Compound  Case  Functional  Remark  Result
van der Waals stack of two oppositely oriented ZrSe<sub>2</sub> monolayers in the AbC AcB arrangement  at 1 GPa vertical pressure, sites listed from the bottom up, capitals for anions  r2SCAN+rVV10  not checked against measurements  vertical distance between the nearest atomic planes of adjacent layers 3.025 angstrom; potential step ΔV (upper minus lower vacuum) 73.6 mV; rigid-layer shear mode frequency 16.0 cm⁻¹; interlayer breathing mode frequency in the rigid-layer approximation 37.9 cm⁻¹; average electrostatic potential at the top-layer atoms relative to the bottom-layer atoms 60.8 mV; electron transfer from the bottom layer to the top layer -1.76 ×10¹² cm⁻²
0°-aligned WSe<sub>2</sub>/WSe<sub>2</sub> bilayer (bottom layer AbA, top layer BcB)  at 0.5 GPa vertical pressure, sites listed from the bottom up, capitals for anions  LDA  not checked against measurements  vertical distance between the nearest atomic planes of adjacent layers 3.015 angstrom; potential step ΔV (upper minus lower vacuum) -75.3 mV; rigid-layer shear mode frequency 18.0 cm⁻¹; interlayer breathing mode frequency in the rigid-layer approximation 28.5 cm⁻¹; K-point splitting of the top two valence bands 89 meV; average electrostatic potential at the top-layer atoms relative to the bottom-layer atoms -71.9 mV